Calculations on a C–Ge defect pair (C_Si–Ge_Si) in α-quartz SiO2 (P3221, No. 154) (total magnetic moment 0 μB for q = 0 and 1 μB for q = -1) with r²SCAN + one-dimensional multiphonon theory with HSE06 coupling (remark: one charge is never the lowest (negative U); one vibration describes it poorly; from an extrapolated curve; such values missed their lab check badly, and real capture can be far faster) yield a direct NMP electron capture cross section, 300 K, charge state 0 of 2.7e-18 cm².